First-principles data

With r²SCAN, we obtain for MnPtTe$_{2}$ (P$\bar{3}$m1, no. 164) a magnetic moment of 0.96 μ_B/atom.
With PBE, we obtain for Co$_{3}$FeS$_{8}$ (R$\bar{3}$, no. 148) (-1% isotropic strain within the (0001) plane) an atomic volume of 13.5 Å3/atom.